DFT results

* amorphous TiO2 network, one triplet O2 molecule, at one cell's bottleneck, in a ring of 5 Ti and 5 O atoms, centred 1.63 Å from the nearest atom of the undisturbed glass, closest contact O to O 2.26 Å, at the transition state: r2SCAN+rVV10 (remark: a learned potential made the glass; bonds of the glass change; the search can miss sites where the gas takes an electron or reacts) highest harmonic vibrational wavenumber of the guest in the rigid glass 1380 cm⁻¹, 2nd highest harmonic eigenfrequency of the guest with the glass immobilised 360 cm⁻¹, 3rd highest guest harmonic frequency in the frozen-host approximation 270 cm⁻¹, 4th highest harmonic normal-mode frequency of the gas species with the glass network fixed 250 cm⁻¹, 5th highest harmonic normal-mode frequency of the gas species with the glass network fixed 220 cm⁻¹